DFT results

At the r2SCAN+rVV10//rev-vdW-DF2 level, RuCl4 adsorbed on Ru/Si-terminated CsCl-type RuSi(110) precovered with 4.1 N(CH3)2 per nm² (0.97 nm² cell) (remark: the same calculation in rev-vdW-DF2 missed its lab check on clean surfaces; the surface itself rearranges; the layer rearranges into a higher form than its reference, and a lower one may exist; an adsorbed state may be short-lived; may be bound too weakly, as this method favours another spin) shows an E_ads (negative if bound) of -1.81 eV and a ΔE_ads relative to the clean surface (positive = weaker adsorption) of 2.79 eV.

At the TASK level, O-vacancy defect near the interface of an amorphous ZrO2 film on amorphous SiO2 (0.3 Å into the amorphous ZrO2 from interface 1) (remark: one site in one model; the glass itself may hold the carrier; the same calculation in HSE06 missed its lab check) shows a trap energy E_T − E_V for the 0/-1 transition, with respect to the a-ZrO2 valence band of 4.18 eV and a trap energy E_T − E_V for the -1/-2 transition, with respect to the a-ZrO2 valence band of 4.33 eV.

According to B2GP-PLYP-D3(BJ)//ωB97X-D3(BJ), the appearance of Cl⁺ from gaseous GaCl2(NiPr2) under electron impact (co-products: GaCl(NiPr2) + 2 e⁻) (remark: not checked against measurements) has a 0 K thermochemical threshold energy of 17.22 eV.

At the harmonic transition-state theory on optB88-vdW//rev-vdW-DF2 level, the reaction Co(tmeda)Cl* + AlH3Cl* → CoH(tmeda)Cl* + AlH2Cl* on Al/Co-terminated CoAl(110) (tmeda: tetramethylethylenediamine) (remark: the same calculation in rev-vdW-DF2 missed its lab check on barriers; a lower minimum lies just before the saddle; only an estimate, as no saddle converged) shows a log10 k_fwd (s⁻¹ per site, unit coverages) at 200 °C of 12.9, a log10 k_fwd (s⁻¹ per site, unit coverages) at 300 °C of 12.9 and a log10 k_fwd (s⁻¹ per site, unit coverages) at 400 °C of 12.9.

At the harmonic transition-state theory on rev-vdW-DF2 level, the reaction H2* → 2 H* on Ni-terminated δ-Ni2Si(100) (axes b < a < c) precovered with 13.4 Si per nm² (1.05 nm² cell) (remark: this method missed its lab check on clean surfaces' barriers) shows a log10 k_fwd (s⁻¹) at 200 °C of 3.0, a log10 k_fwd (s⁻¹) at 300 °C of 4.2, a log10 k_fwd (s⁻¹) at 400 °C of 5.0 and a log10 of the reaction probability per gas-surface collision at 300 °C of -7.3.

At the RPBE//r2SCAN+rVV10 level, the reaction Mg-O-H* + AlMe3 → Mg-O-AlMe2* + CH4 (next cycle's ligand exchange; following O-H* + MgCp2 → O-Mg(C5H5)* + CpH and then O-Mg(C5H5)* + H2O → O-Mg(OH)* + CpH; the grafted Mg is bonded to two O and one OH of the surface) on α-cristobalite SiO2(101) with a single-silanol density of 4.9 nm⁻² (1.63 nm² cell) (remark: not checked against measurements; the reference surface relaxed to a lower form; the starting fragment isn't quite the equation's; the surface rearranged as it relaxed) shows an E(separated products) − E(separated reactants) of -1.05 eV, a ΔE from infinitely separated reactants to infinitely separated products for the best of the sites tested of -0.95 eV, a net energy change for adsorption plus surface reaction, starting from separated reactants and excluding product desorption of -0.94 eV and a gaseous product desorption energy of -0.11 eV.

At the hybrid DFT (HSE06) level, nitrogen on the oxygen site near the Al2O3/GaN(0001) interface (4.6 Å into the amorphous Al2O3 from interface 2, the N face, (000-1), of GaN against Al2O3, at a site bonded to 3 Al) (remark: one site in one model; this method missed its lab check) shows an effective correlation energy U_eff at charge state 0 of 0.75 eV.

According to DFT (r2SCAN), an O atom (bonded to 1 In and 2 Ga; 2.71 Å from the defect) at an O vacancy with one H 4.3 Å away (charge -1; as H on metal; the missing O was bonded to 1 In and 2 Ga; the metals nearest to the vacant site are Ga at 1.6 Å, Ga at 1.7 Å, In at 1.8 Å, Ga at 2.7 Å and Ga at 4.2 Å) in amorphous indium gallium oxide with an atomic In:Ga ratio of 1:1 (remark: such values missed their lab check; a learned potential made the glass; metals trap two of the electrons, and in HSE06 such forms are almost never as stable as charge +1) has an oxygen-17 quadrupolar coupling C_Q of 6.15 MHz and a quadrupolar asymmetry of 0.52.

At the DFT-PBEsol level, W vacancies on Si-terminated WSi2(001) (C11b) (ideal cut, lowest-energy termination) (remark: not checked against measurements; this ideal face wouldn't be stable in equilibrium; may not be converged with the cell's size) shows an effective formation energy at 300 °C relative to the stoichiometric bulk crystal of -0.07 eV.

According to RPBE//r2SCAN+rVV10, the reaction GeH3* + H* → GeH2* + H2(g) (elimination from an adsorbed fragment; the group's H leaves with the other site's H) at two bonded surface atoms (Ge-GeH3 and Ge-H) on otherwise H-covered Ge(110) (1.36 nm² cell) (remark: not checked against measurements; other bonds change too) has an E_a,rev (from adsorbed products) of 0.60 eV.

According to ωB97M-V/SMD//B3LYP-D4, the aqueous hydrolysis of the Si-O bond of Si(OH)3-OSi(NH2)3 (SiON cluster model) assisted by H3PO4 (3 further explicit waters, etchant at 1 mol/L, associative path) (remark: this method missed its lab check; in ωB97M-V/SMD it lies below a neighboring minimum, so is no barrier from that side) has a Gibbs energy ΔG at 25 °C of transition state 2 (2 hydrogen transfers) referenced to infinitely separated reactants of 60.2 kJ/mol and a Gibbs free energy change from the isolated reactants to transition state 3 (silicon–oxygen bond scission) at 25 °C of 54.9 kJ/mol.

At the DFT (r2SCAN) level, the Si_As–H_i complex in cubic boron arsenide in F-43m, no. 216 (charge 0, Cs symmetry, local vibrational mode: the highest of 9, mainly a stretch of B-H) shows a fraction of the mode's kinetic energy localized on the defect's H atom of 0.96, a fraction of the mode's kinetic energy on a B atom 1.22 Å from the defect's H atom of 0.03 and a vibration angle of the defect's H atom from a ⟨111⟩ direction of 6 degrees.

At the r2SCAN+rVV10 level, the band of the bend of OH bonded to two Al (mixed with the Si-O stretch of O bonded to two Al and Si; the higher in wavenumber of 2 such; 7 modes per cell) at the reacting site before the step O-SiMe3* + ZnEt2 → O-ZnEt* + SiMe3Et (earlier: SiMe3(NMe2) binds at O-H and loses NMe2 as HNMe2) on α-Al2O3(0001) (hydroxylated, bridging OH: 15.3 nm⁻²) (1.4 nm² cell) (remark: such values missed their lab check in r2SCAN+rVV10) shows an intensity-weighted mean harmonic frequency of 923 cm⁻¹ and a harmonic frequency of the deuterated isotopologue (D replacing H) of 720 cm⁻¹.

According to PBEsol on HSE06 geometries, B on Ga's site next to In on Ga's site in wurtzite GaN in P63mc (charge +1, spin 1/2, about C1 symmetry) has a net unpaired spin on all boron atoms combined of 0.00 electrons, a net unpaired spin on all gallium atoms combined of 0.00 electrons, a net unpaired spin on all indium atoms combined of 0.00 electrons and a net unpaired spin on all nitrogen atoms combined of 1.00 electrons.

At the DFT (r2SCAN) level, an O atom (bonded to 2 Ga and 1 Zn at 1.84 to 2.08 Å) in amorphous gallium zinc oxide with an atomic Ga:Zn ratio of 5:1 (defect-free, quenched sample 8) (remark: such values missed their lab check; a learned potential made the glass) shows an oxygen-17 quadrupolar coupling C_Q of 5.32 MHz and a quadrupolar asymmetry of 0.49.

According to r2SCAN+rVV10//rev-vdW-DF2, the reaction CH2* → CH* + H* on Si-terminated TaSi2(10-12) precovered with 15.7 Si per nm² (1.53 nm² cell) (remark: not checked against measurements; the surface itself rearranges; the layer rearranges into a higher form than its reference, and a lower one may exist; an adsorbed state may be short-lived; the layer has a lower arrangement that the search missed; the layer is metastable) has a reaction energy at infinite separation of the adsorbed species of 0.24 eV.

According to hybrid DFT (HSE06), an O atom (bonded to 1 N at 1.26 Å and 1 Zn at 1.96 Å with an angle of 110°; bonded to the added N; 0.5 Å into the amorphous InGa3Zn2O8 from the interface) at an O vacancy with added N (charge +4; spin moment 1 μB; 0.3 Å into the amorphous HfO2 from the interface) in a stack of amorphous InGa3Zn2O8 with an amorphous HfO2 overlayer (remark: one small model of the interface; includes a wider rearrangement of the stack; atoms move off their sites) has a ground-state O partial charge from intrinsic atomic orbitals of -0.50 e.

According to r2SCAN+rVV10, a single Mg adatom at a triangular-microfacet step edge (B step) on the (111) face of Pt (remark: this method missed its lab check on metal adatoms; the slab's magnetism may be an artefact) has an E_ad at the lower side of the step edge (isolated-atom reference, negative = stable) of -4.093 eV.

At the LAK on r2SCAN geometries level, crystalline AlSb (F-43m) containing 6.25 Mg_Al impurities per hundred Al sites (1.1×10²¹ cm⁻³) (periodic array of neutral dopants, at the undoped r2SCAN+rVV10 lattice, no spin-orbit coupling) (remark: the same calculation in HSE06 missed its lab check) shows a calculated energy gap change of the dopant-free host with an equal number of holes in a homogeneous neutralizing background of 0.028 eV, a conductivity effective mass of the undoped host with an equal hole concentration in jellium of 0.449 m_e and a bare plasma energy of the undoped host with the same number of holes in jellium of 1.81 eV.

According to r2SCAN+rVV10, the reaction CCl4(g) → CCl3* + Cl* (dissociative adsorption; CCl3 goes to the Sb atom and Cl to the Ga atom) at two bonded surface atoms (bare Ga and bare Sb) on clean GaSb (110) (1.58 nm² cell) (remark: not checked against measurements) has a reactant adsorption energy (negative if bound) of -0.43 eV and a product energy referenced to the separated reactants of -2.11 eV.

According to r2SCAN ΔSCF on r2SCAN+rVV10 geometries, an O atom (bonded to C, and to Ru of the surface; one of 2 alike) of intact adsorbed Co(CO)3(NO) on bare Ru(0001) surface (coverage 0.99 per nm²) (remark: not checked against measurements; partly dissociated, with a bond stretched by over 18%) has a BE(O 1s) + Φ(adsorbate-free surface) − BE(O 1s, O bonded to C in Co(CO)3(NO) gas) of -4.02 eV, an O 1s BE shift, initial-state part (adsorbate-free surface WF added, reference: O bonded to C in gas-phase Co(CO)3(NO)) of -0.67 eV and an O 1s BE shift due to final-state effects, referenced to O bound to C in Co(CO)3(NO) vapor (WF of the adsorbate-free surface added to the BE) of -3.35 eV.

According to DFT (r2SCAN), an O atom (bonded to 2 In, 1 Ga and 1 Zn; 3.57 Å from the defect) at an O vacancy holding two H (charge +2; as one H on metal and a hydroxyl; the missing O was bonded to 2 In and 1 Ga; nearest metals Ga at 1.8 Å, In at 2.0 Å, In at 2.3 Å, In at 3.2 Å and In at 3.5 Å) in amorphous 10:1:1 indium-gallium-zinc oxide (remark: not checked against measurements; a learned potential made the glass; without the cell's charged background, about 0.2 eV higher per unit of positive charge; with the core hole its sign may differ) has an O 1s binding energy shift in the initial-state approximation, relative to the O mean in the pristine film of 0.56 eV and an O 1s binding energy shift in the initial-state approximation, relative to the same atom without the defect of 0.02 eV.

According to DFT-PBEsol, a self-supporting film (orientation (110), thickness 0.49 nm) of nickel in Fm-3m, no. 225 (4 atomic layers, 300 K, current along [001]) (remark: not checked against measurements) has a ballistic Landauer conductance per width of 8.93 G₀/nm, an area-specific ballistic conductance G_bal/A of 1.41 ×10¹⁵ S/m², a (G_bal/A)/(G_bal/A)_bulk of 0.729, a relative conductivity σ/σ_bulk (constant-τ approximation, same τ for both) of 0.699 and a ratio of majority-spin to total ballistic conductance of 34 %.

At the ωB97M-V/SMD//B3LYP-D4 level, the fourth transition state in the aqueous oxidation of the Si-H bond of SiH(NH2)2-H (a cluster model of hydrogen-rich nitride or polysilazane) by HO2⁻ (3 further explicit waters, etchant at 1 mol/L, multistep oxidation; at this point: H-O forms, Si-H breaks, O-O breaks and H transfer) (remark: probably too high, as this functional overestimates saddles with a long O-O bond) shows a WBI(Si–H_leaving) of 0.53, a net atomic charge of the silicon centre from intrinsic atomic orbitals of 1.34 e and an IAO charge on the leaving H of -0.22 e.